DFT results

At the r2SCAN level, H at the Σ3(111)[1-10] symmetric tilt CTB of fcc Ir (interstitial, 3.12 solute atoms per nm²) (remark: the solute's site lies off the boundary plane) shows a shortest H–Ir interatomic distance of 1.96 Å, a q_Bader(H solute) of -0.04 e and a grain boundary expansion relative to the clean boundary, measured along the boundary normal of 0.05 Å.